Computed values

Task: estimate the r²SCAN result for In11Ni6Pr5 (Cmmm).
Answer: E_f -0.49 eV per atom

Task: estimate the r²SCAN+rVV10 result for C13H21Cl2Ir (P-1).
Answer: electron effective mass for density of states calculations 3.3 m₀, effective density of states for electrons at room temperature 1.5e+20 cm^-3, energy offset of the second conduction band from the first 0.27 eV, effective mass of holes 31 m₀, hole DOS mass m_dh 16 m₀ and effective density of states in the valence band at room temperature 1.7e+21 cm^-3

Q: What does r²SCAN give for BaSnZn (P6_3/mmc)?
A: The density of states at the Fermi level with spin-orbit coupling is 0.16 per eV per atom.

Task: estimate the r²SCAN result for G-phase Nb6Ni16Si7.
Answer: real dielectric function ε_1(633 nm) 1.2 and absorptive part ε_2 of the complex permittivity for 633 nm light 28